First-principles data

crystal, space group, system, method, result
ruthenium palladium silicide Ru2PdSi2, P4/mbm, -, PBEsol+DMFT, highest long-lived on-site d-electron moment in the paramagnetic (PM) phase 0.057 Bohr magnetons; highest instantaneous on-site magnetic moment of the d electrons 1.419 Bohr magnetons; m*/m_band 1.125
calcium aluminum niobium oxide Ca2AlNbO6, I4/m, in the Sr2AlNbO6 lattice, DFT (LDA), calculated bandgap 3.24 eV
Si4GeC3, P-43m, biaxially strained by +1.6% in the (001) plane, DFT-r2SCAN, "near-Fermi-level density of states (DOS, window half-width ≈ 0.2 eV) 0.108 states/eV per atom; ΔE vs. the undeformed cell 6.380 meV atom⁻¹; average in-plane stress (σxx + σyy)/2 (tensile > 0) 4.959 GPa"
LiIrSSe, R3m, -, DFT-r2SCAN, calculated Eg (direct) 1.118 eV